Computed values

With harmonic transition-state theory on r2SCAN+rVV10//rev-vdW-DF2, we obtain for the H-transfer step from adsorbed SiH₃ to the Ru(101̄1) surface, SiH₃* → SiH₂* + H* (remark: the same calculation in rev-vdW-DF2 missed its lab check on barriers) a log10 of the backward rate constant in s⁻¹ (300 °C, per site at unit coverages) of 10.1. With harmonic transition-state theory on optB88-vdW//rev-vdW-DF2, we obtain for Mo(CH₂CHCCH₂)* → Mo* + CH₂CHCCH₂* on the Mo(110) surface (remark: the same calculation in rev-vdW-DF2 missed its lab check on barriers) a log10 of the backward rate constant in s⁻¹ (300 °C, per site at unit coverages) of 7.0.